TaMnRu<sub>2</sub> [P4/mmm, #123] by HSE -> density of states within about 0.4 eV of the Fermi level 0.358 states/eV per atom, spin polarisation near the Fermi level 63.46 %, largest spin moment on one atom 4.135 μB
Zr<sub>4</sub>NiSi [I422, #97] by GGA-PBEsol -> volume 18 Å³ per atom
KIF<sub>6</sub> [R-3, #148] by rMS-RPBEl (remark: doubtful: this method may have relaxed the cell to another structure than the given one) -> mean electron effective mass 4.49 electron masses
Zn<sub>3</sub>TeN<sub>4</sub> [I-42m, #121] by LDA -> lowest optical phonon at the zone centre (negative if imaginary) 138.9 cm⁻¹
Ca<sub>2</sub>PtGaN [P4/mmm, #123] by HSE -> lowest optical phonon at the zone centre (negative if imaginary) -46.01 cm⁻¹
B<sub>2</sub>NP [P-4m2, #115], at 4 GPa by r²SCAN (remark: without LO-TO splitting) -> highest zone-center phonon frequency 935 cm⁻¹
InAlN<sub>2</sub> [P-4m2, #115], at 6 GPa by GW (G₀W₀@PBE) -> calculated smallest direct gap 2.305 eV [measured: Al0.5In0.5N (alloy, wurtzite, P63mc): optical gap = 2.56 eV (film, sputtered on sapphire, degenerate n-type 10^20-10^21 cm-3, Burstein-Moss shifted)]
Hf2CN [Pnnm] by r²SCAN -> resistivity at 300 K 34 μΩ cm